Computed values

At the PBE level, orthorhombic Ta3HfSi4 in Pmm2, orthorhombic shows a density of 10.49 g/cm³, a mean distance to the nearest neighbour of 2.662 Å, a lattice constant a of 3.406 Å, a lattice constant b of 7.917 Å, a lattice constant c of 4.894 Å and a mean distance from the Hf site to its 10 nearest neighbours of 2.829 Å.

At the PBEsol level, orthorhombic Ni4Co2FeMn in Pmm2, orthorhombic (+0.75% biaxial strain in the (001) plane) shows a magnetic moment of 1.31 μB/atom.